PBE0-D3(BJ) run on gas-phase reaction SiMe3(OH) → SiMe2(OH) + Me finished: d_reactant(Si-C), leaving ligand = 1.870 Å, total Wiberg-Mayer bond order to the leaving ligand = 0.85, relaxed force constant of the dissociating bond = 286 N/m, Bader charge of the leaving ligand in the reactant = -0.72 e, vertical electronic dissociation energy (unrelaxed fragments) = 427 kJ mol⁻¹
PBE0-D3(BJ) run on gas-phase reaction SiPh4 → SiPh3 + Ph finished: d_reactant(Si-C), leaving ligand = 1.873 Å, total Wiberg-Mayer bond order to the leaving ligand = 0.87, relaxed force constant of the dissociating bond = 290 N/m, Bader charge of the leaving ligand in the reactant = -0.71 e, vertical electronic dissociation energy (unrelaxed fragments) = 436 kJ mol⁻¹
PBE0-D3(BJ) run on gas-phase reaction Si(NMe2)3(dmp) → Si(NMe2)3 + dmp, dmp: 3-dimethylaminopropyl finished: d_reactant(Si-C), leaving ligand = 1.872 Å, d_reactant(Si-N), leaving ligand = 4.727 Å, total Wiberg-Mayer bond order to the leaving ligand = 0.83, relaxed force constant of the dissociating bond = 281 N/m, Bader charge of the leaving ligand in the reactant = -0.71 e, vertical electronic dissociation energy (unrelaxed fragments) = 421 kJ mol⁻¹
PBE0-D3(BJ) run on gas-phase reaction SiMe3(Me-amd) → SiMe2(Me-amd) + Me, Me-amd: N,N'-dimethylacetamidinato finished: d_reactant(Si-C), leaving ligand = 1.880 Å, total Wiberg-Mayer bond order to the leaving ligand = 0.87, relaxed force constant of the dissociating bond = 274 N/m, Bader charge of the leaving ligand in the reactant = -0.72 e, vertical electronic dissociation energy (unrelaxed fragments) = 428 kJ mol⁻¹
PBE0-D3(BJ) run on gas-phase reaction SiCl3(dmp) → SiCl3 + dmp, dmp: 3-dimethylaminopropyl finished: d_reactant(Si-C), leaving ligand = 1.860 Å, d_reactant(Si-N), leaving ligand = 3.064 Å, total Wiberg-Mayer bond order to the leaving ligand = 0.92, relaxed force constant of the dissociating bond = 287 N/m, Bader charge of the leaving ligand in the reactant = -0.60 e, vertical electronic dissociation energy (unrelaxed fragments) = 430 kJ mol⁻¹
PBE0-D3(BJ) run on gas-phase reaction SiCpMe3 → SiCpMe2 + Me finished: d_reactant(Si-C), leaving ligand = 1.874 Å, total Wiberg-Mayer bond order to the leaving ligand = 0.89, relaxed force constant of the dissociating bond = 283 N/m, Bader charge of the leaving ligand in the reactant = -0.71 e, vertical electronic dissociation energy (unrelaxed fragments) = 423 kJ mol⁻¹
PBE0-D3(BJ) run on gas-phase reaction Si(tBu)(NMe2)3 → Si(NMe2)3 + tBu finished: d_reactant(Si-C), leaving ligand = 1.918 Å, total Wiberg-Mayer bond order to the leaving ligand = 0.77, relaxed force constant of the dissociating bond = 239 N/m, Bader charge of the leaving ligand in the reactant = -0.70 e, vertical electronic dissociation energy (unrelaxed fragments) = 374 kJ mol⁻¹
PBE0-D3(BJ) run on gas-phase reaction Si(CF3)(NMe2)3 → Si(NMe2)3 + CF3 finished: d_reactant(Si-C), leaving ligand = 1.959 Å, total Wiberg-Mayer bond order to the leaving ligand = 0.70, relaxed force constant of the dissociating bond = 231 N/m, Bader charge of the leaving ligand in the reactant = -0.80 e, vertical electronic dissociation energy (unrelaxed fragments) = 407 kJ mol⁻¹